Calculated properties

1. Mo2Ag3Co3 (#38), +1.5% strain applied along the [010] axis: PET-OMat-S (machine-learned potential) atomic volume 14.8 Å³ per atom
2. AgIn2Sb (#123): BEEF-vdW atomic volume 28.5 Å³ per atom
3. Zr2Hf2PtSe10 (#156), -1.5% strain applied along the [11-20] axis: r2SCAN+rVV10 atomic volume 24.5 Å³ per atom
4. Be4Mg2SeTe5 (Cm), at 1 GPa: DFT-r2SCAN atomic volume 24.6 Å³ per atom